Computed values

compound; symmetry; method; elastic constant C44 [GPa]; Poisson's ratio (Hill average); Vickers hardness (empirical estimate) [GPa]; longitudinal speed of sound in a polycrystal [km/s]; transverse speed of sound in a polycrystal [km/s]; elastic Debye temperature [K]
InGa4As2Sb3; I-4m2; MACE-MPA-0 (machine-learned potential); 33.27; 0.287; 3.634; 3.893; 2.129; 231.6